tetragonal AgReO4 (space group #88), (001) surface plane, t_film = 5.7 Å / r2SCAN meta-GGA / average nearest-neighbor distance 1.861 Å / film thickness measured between the outermost atomic centers 4.940 Å / shortest interatomic contact 1.731 Å